| Formula | System | Functional | Remark | Bader effective charge of aluminum in the ground state [e] | Bader charge on core-ionised Al, counting the hole's positive charge [e] |
|---|---|---|---|---|---|
| Al₂O₃(0001) (α phase, clean surface) | surface Al atom (bonded to 3 O, and to C and Co of the adsorbate; 0.5 Å above the adsorbate-free surface's top heavy atom) beside intact adsorbed dicobalt hexacarbonyl tert-butylacetylene, θ = 0.73 nm⁻² | r2SCAN on r2SCAN+rVV10 geometries | a bond of the surface opens | 2.46 | 2.76 |